{"formula": "MgGa2I8", "sg": "#12", "xc": "r2SCAN+rVV10", "total magnetic moment per atom [Bohr magnetons per atom]": 0.00}
{"formula": "Na4LiAuBi2", "sg": "#187", "xc": "DFT (r2SCAN)", "total magnetic moment per atom [Bohr magnetons per atom]": 0.00}
{"formula": "Sc2ZrN3", "sg": "#129", "xc": "DFT (r2SCAN)", "total magnetic moment per atom [Bohr magnetons per atom]": 0.00}
{"formula": "RaSeO4", "sg": "#88", "xc": "DFT (r2SCAN)", "total magnetic moment per atom [Bohr magnetons per atom]": 0.00}
{"formula": "RuRhSb2", "sg": "#14", "xc": "DFT (r2SCAN)", "total magnetic moment per atom [Bohr magnetons per atom]": 0.00}
{"formula": "K2PbIn2O6", "sg": "C2/m", "xc": "DFT (r2SCAN)", "total magnetic moment per atom [Bohr magnetons per atom]": 0.00}
{"formula": "ThCo2Si2", "sg": "#139", "xc": "r2SCAN+rVV10", "total magnetic moment per atom [Bohr magnetons per atom]": 0.29}
{"formula": "LiPd2Al", "sg": "#139", "xc": "DFT (r2SCAN)", "total magnetic moment per atom [Bohr magnetons per atom]": 0.00}
{"formula": "BaPb3", "sg": "#221", "xc": "DFT (PBE)", "total magnetic moment per atom [Bohr magnetons per atom]": 0.00}
{"formula": "AgSbS2", "sg": "C2/c", "xc": "DFT (r2SCAN)", "total magnetic moment per atom [Bohr magnetons per atom]": 0.00}
{"formula": "Ti7Fe16AlSi8", "sg": "#225", "xc": "DFT (r2SCAN)", "total magnetic moment per atom [Bohr magnetons per atom]": 0.00}
{"formula": "Ba4N2HCl", "sg": "#164", "xc": "r2SCAN+rVV10", "total magnetic moment per atom [Bohr magnetons per atom]": 0.00}
{"formula": "RbAu", "sg": "#131", "xc": "DFT (r2SCAN)", "remark": "the magnetic order is undecided", "total magnetic moment per atom [Bohr magnetons per atom]": 0.05}
{"formula": "Ag3PS4", "sg": "#121", "xc": "HSE06+D3", "total magnetic moment per atom [Bohr magnetons per atom]": 0.00}
{"formula": "RaIn2Ga2", "sg": "#139", "xc": "DFT (PBEsol)", "total magnetic moment per atom [Bohr magnetons per atom]": 0.00}
{"formula": "NbMoSn", "sg": "#63", "xc": "DFT (r2SCAN)", "total magnetic moment per atom [Bohr magnetons per atom]": 0.00}
{"formula": "CuIn2Se3Br", "sg": "#1", "xc": "r2SCAN+rVV10", "total magnetic moment per atom [Bohr magnetons per atom]": 0.00}
{"formula": "AgBi(CO3)2", "sg": "#148", "xc": "DFT (r2SCAN)", "total magnetic moment per atom [Bohr magnetons per atom]": 0.00}
{"formula": "La5ThAl2", "sg": "#38", "xc": "DFT (r2SCAN)", "total magnetic moment per atom [Bohr magnetons per atom]": 0.00}
{"formula": "Hf4TeSe", "sg": "#187", "xc": "DFT (r2SCAN)", "total magnetic moment per atom [Bohr magnetons per atom]": 0.00}
{"formula": "Cs2LiBiO4", "sg": "I-4", "xc": "DFT (r2SCAN)", "total magnetic moment per atom [Bohr magnetons per atom]": 0.00}
{"formula": "ScCoGe", "sg": "#189", "xc": "DFT (r2SCAN)", "remark": "the magnetic order is undecided", "total magnetic moment per atom [Bohr magnetons per atom]": 0.00}
{"formula": "Mg2Pd", "sg": "#189", "xc": "DFT (r2SCAN)", "total magnetic moment per atom [Bohr magnetons per atom]": 0.00}
{"formula": "Li8GeO6", "sg": "#5", "xc": "hybrid DFT (HSE06)", "total magnetic moment per atom [Bohr magnetons per atom]": 0.00}